Simulation summary

According to DFT (LDA), triclinic C18H12N2Se2 (P-1) (at 2 GPa) has a near-Fermi-level density of states (DOS, window half-width ≈ 0.4 eV) of 0.057 states/eV per atom. At the MS-B86bl level, cubic Mo3Rh (Pm-3n) shows an average volume per atom of 15.2 A^3/atom. At the DFT (PBEsol) level, tetragonal Au2ZnGa3 (P-4m2) (remark: doubtful) shows a ΔE relative to the Pn-3m configuration of -0.268 meV per atom. At the EAM (force field) level, orthorhombic Pd3Cu3Au2 (Cmmm) (biaxially strained by +2% in the (001) plane) shows an average volume per atom of 14.4 A^3/atom. According to evGW@r2SCAN, tetragonal AgNaIn2S4 (I-42m) has a calculated direct gap Eg,dir of 2.422 eV. At the DFT (LDA) level, tetragonal ReRu2Sb (I4/mmm) shows an average volume per atom of 15.1 A^3/atom. According to rev-vdW-DF2, GeP2O6F2 (P-3) (on the lattice of SnP2O6F2) has a calculated direct gap Eg,dir of 4.519 eV. According to hybrid DFT (HSE06), Sc3In3WO12 (R3) has a lattice parameter along the a axis of 9.390 Å, a cell length c of 8.853 Å, a density of 6.302 g cm⁻³ and an average distance from each atom to its closest neighbor of 2.003 Å. In the lab, unstrained ZnSe (F-43m) shows a hole mass of 0.6 m_e (density-of-states). According to DFT (r2SCAN), wurtzite zinc monoselenide (P6_3mc) (ε = -2.25% along [1-100], all other strain components zero) has a harmonic mean of the directional hole effective masses of 0.353 m₀, an energy difference ΔE with respect to the unstrained lattice of 3.914 meV per atom and an axial stress under uniaxial loading (tensile positive) of -2.481 GPa. According to hybrid DFT (HSE06), monoclinic Hf4PdPtNi2Si4 (Pm) has an effective mass of electrons of 0.65 m₀. According to vdW-DF-C09, monoclinic tin(II) selenide (P2_1/m) (uniaxial [100] strain of -2%) has an effective mass of electrons of 0.21 m₀. At the r2SCAN+D4 level, trigonal Al6TeSe2S3 (P3m1) shows an average volume per atom of 24.4 A^3/atom. According to SevenNet-l3i5 (machine-learned potential), orthorhombic Ga2GeSe5 (Cmcm) has a min. optical phonon freq. at Γ (imag. as negative) of -131.9 cm^-1. According to rev-vdW-DF2, SnClI (Pnma) has an effective mass of electrons of 0.45 m₀. At the MACE-MPA-0 (machine-learned potential) level, trigonal Nb5Mo (P-3m1) shows a bulk modulus K of 197 GPa. According to DFT (r2SCAN), monoclinic SrAg2GeS3Se (P2_1) has a harmonic mean of the directional hole effective masses of 0.417 m₀ and a ΔE relative to the P1 configuration of -0.672 meV per atom. According to DFT (PBEsol), orthorhombic NaSn2Te3 (Immm) has a formation energy from the elements of -0.42 eV atom⁻¹. At the DFT (LDA) level, trigonal PbSi4C (P3m1) shows a near-Fermi-level density of states (DOS, window half-width ≈ 0.4 eV) of 0.224 states/eV per atom. According to OFR2, rhombohedral La2Co2Si (R-3m) has a near-Fermi-level density of states (DOS, window half-width ≈ 0.2 eV) of 1.094 states/eV per atom. According to DFT (r2SCAN), Mn4Co8SnPb3 (Pm-3m) (-1.6% uniaxial strain along [001]) has a magnetic moment of 1.33 Bohr magnetons per atom. At the hybrid DFT (HSE06) level, tetragonal ZnY2SnN4 (I-42m) shows an average volume per atom of 15.8 A^3/atom. According to DFT (r2SCAN), orthorhombic In5GaP4Sb2 (Pmm2) has an average volume per atom of 27.6 A^3/atom. According to DFT (LDA), Ag2In2S3Te (C2) (remark: doubtful: the gap is so narrow that the bands may be crossed or inverted) has a calculated direct gap Eg,dir of 0.092 eV. At the hybrid DFT (HSE06) level, trigonal Rh5Co (P-3m1) (biaxially strained by +1% in the (0001) plane) shows a magnetic moment of 0.58 Bohr magnetons per atom.